Calculated properties

Crystal, Space group, observed, Method, Result
Fe3Co, "P4/mmm, No. 123", -, r²SCAN, theoretical density 8.17 g/cm^3; cohesive energy 4.81 eV per atom; density of states at the Fermi level 0.325 per eV per atom
Ge2TaNb3Te8, "P1, No. 1", -, r²SCAN+rVV10, theoretical density 7.30 g/cm^3; energy relative to competing phases -1 meV per atom; cohesive energy 4.58 eV per atom
Zr5Cd2PbB8, "P3m1, No. 156", -, r²SCAN, theoretical density 7.40 g/cm^3; cohesive energy 5.94 eV per atom; density of states at the Fermi level 0.208 per eV per atom
SrAl2C2, Pnma, -, r²SCAN, theoretical density 4.05 g/cm^3; cohesive energy 4.98 eV per atom
CaNb3O6, "Immm, No. 71", -, r²SCAN, theoretical density 5.65 g/cm^3; energy relative to competing phases 12 meV per atom; cohesive energy 6.72 eV per atom
MgIr3O6, "P2_1, No. 4", -, r²SCAN, theoretical density 11.20 g/cm^3; energy relative to competing phases 225 meV per atom; cohesive energy 5.09 eV per atom
Nb2Mo2C3, C2/m, -, r²SCAN, theoretical density 8.10 g/cm^3; energy relative to competing phases 41 meV per atom; cohesive energy 7.10 eV per atom; density of states at the Fermi level 0.47 per eV per atom
Ba2Sc2O5, P4/mbm, -, r²SCAN, theoretical density 5.23 g/cm^3; energy relative to competing phases 22 meV per atom; cohesive energy 6.35 eV per atom
FeSbS, P21/c, "density 6.978 g/cm³ (gudmundite, 298 K, X-ray diffraction)", r²SCAN+rVV10, theoretical density 7.13 g/cm^3; energy relative to competing phases 59 meV per atom; cohesive energy 3.89 eV per atom
Be15Al4O21, "P31m, No. 157", -, r²SCAN, theoretical density 3.25 g/cm^3; energy relative to competing phases 53 meV per atom; cohesive energy 6.29 eV per atom
AuSc15Ge8Se32, "C2/m, No. 12", -, r²SCAN+rVV10, theoretical density 4.67 g/cm^3; energy relative to competing phases 103 meV per atom; cohesive energy 4.61 eV per atom
Hf2Ti9AsO24, P2, -, r²SCAN, theoretical density 5.44 g/cm^3; energy relative to competing phases 46 meV per atom; cohesive energy 6.69 eV per atom
Y2Ge3O9, "P6_3/m, No. 176", -, r²SCAN, theoretical density 4.43 g/cm^3; energy relative to competing phases 103 meV per atom; cohesive energy 5.78 eV per atom
Mg4NbV4P15O48, "P1, No. 1", -, r²SCAN+U, theoretical density 3.06 g/cm^3; energy relative to competing phases 40 meV per atom
Li3In3Ga2Nb4O8, P-3, -, r²SCAN, theoretical density 6.32 g/cm^3; energy relative to competing phases 31 meV per atom; cohesive energy 5.26 eV per atom; density of states at the Fermi level 0.08 per eV per atom
Mn2Co3Pt7, P-3m1, -, r²SCAN, theoretical density 15.98 g/cm^3; energy relative to competing phases 125 meV per atom; cohesive energy 5.29 eV per atom; density of states at the Fermi level 0.80 per eV per atom
La2Th3Ge3C, P63/mcm, -, r²SCAN, theoretical density 8.65 g/cm^3; cohesive energy 5.77 eV per atom; density of states at the Fermi level 0.701 per eV per atom
MgV2O6, "R-3, No. 148", -, r²SCAN, theoretical density 3.44 g/cm^3; energy relative to competing phases 73 meV per atom; cohesive energy 5.72 eV per atom
cuprite (Cu2O), -, density 6 g/cm³ (cubic), r²SCAN+U+rVV10, theoretical density 6.20 g/cm^3
Ba2SrAs4, "Fdd2, No. 43", -, r²SCAN+rVV10, theoretical density 5.01 g/cm^3; energy relative to competing phases 7 meV per atom; cohesive energy 3.85 eV per atom
Ta2Ag2Al2C, R-3m, -, r²SCAN, theoretical density 9.77 g/cm^3; energy relative to competing phases 87 meV per atom; cohesive energy 5.51 eV per atom; density of states at the Fermi level 0.26 per eV per atom
ScTi2TaC4, "R-3m, No. 166", -, r²SCAN, theoretical density 6.99 g/cm^3; energy relative to competing phases 75 meV per atom; cohesive energy 7.31 eV per atom; density of states at the Fermi level 0.15 per eV per atom
Cs2K2PdTe2Cl2, "Pbam, No. 55", -, r²SCAN+rVV10, theoretical density 4.36 g/cm^3; energy relative to competing phases 20 meV per atom; cohesive energy 3.26 eV per atom
Sr3LaAlNb4SiO14, P21, -, SCAN, theoretical density 5.46 g/cm^3